DFT results

Task: estimate the DFT-r2SCAN result for orthorhombic Y2PdCu3 [Fmmm].
Answer: dNN(Cu–Cu) 2.39 Å, closest Pd–Cu contact distance 2.51 Å and closest Y–Cu contact distance 2.98 Å